bare Si(100), with buckled dimers (p(2×2)), surface Si atom (bonded to 3 Si, and to O of the adsorbate; 0.4 Å below the adsorbate-free surface's top heavy atom) beside intact adsorbed SiMe3(OH), coverage 0.85 per nm² by r2SCAN+rVV10 (remark: at best metastable, as a reacted form is lower) → minimum bond distance r_min(Si–Si) 2.36 Å, largest bond length d(Si–Si) 2.42 Å, substrate–adsorbate bond distance d(Si–O) 1.86 Å